Simulation summary

At the PBE level, Ru₂NiGe₂Si (P3m1, No. 156) (pressurized to 6 GPa) shows a density of states within about 0.2 eV of the Fermi energy of 0.955 states/eV per atom.
At the r²SCAN+D3(BJ) level, In₄NSb₃ (P4̄m2, No. 115) shows a density of states within about 0.2 eV of the Fermi energy of 0.145 states/eV per atom.
According to LDA, TiNb2TaC4 (P2/m) (+1.2% biaxial strain in the (100) plane) has a density of states within about 0.2 eV of the Fermi energy of 0.354 states/eV per atom.
According to r2SCAN, Ta₄VN₅ (P6̄m2, No. 187) has a density of states within about 0.2 eV of the Fermi energy of 0.048 states/eV per atom.
According to LDA, ThPt₂Si₂ (I4/mmm, No. 139) (-3.6% biaxial strain parallel to (100)) has a density of states within about 0.2 eV of the Fermi energy of 0.441 states/eV per atom, a strain energy Es of 48.24 meV per atom and a half-trace of the in-plane stress tensor (compression negative) of -12.88 GPa.
At the PBEsol level, ordered W₀.₅Mo₀.₅N (P6₃/mmc, No. 194) (-1.6% biaxial strain parallel to (0001)) shows a density of states within about 0.2 eV of the Fermi energy of 0.340 states/eV per atom, a strain energy Es of 12.95 meV per atom and a half-trace of the in-plane stress tensor (compression negative) of -13.47 GPa.
According to revTPSS, HfNbCN (R3m, No. 160) has a density of states within about 0.2 eV of the Fermi energy of 0.320 states/eV per atom and an avg. Fermi velocity vF of 6.887 10⁵ m/s.
At the PBE level, WGeSi (Cm) (+2% biaxial strain in the (001) plane, other dimensions held) shows a density of states within about 0.2 eV of the Fermi energy of 0.205 states/eV per atom, a strain energy Es of 16.65 meV per atom and a half-trace of the in-plane stress tensor (compression negative) of 8.763 GPa.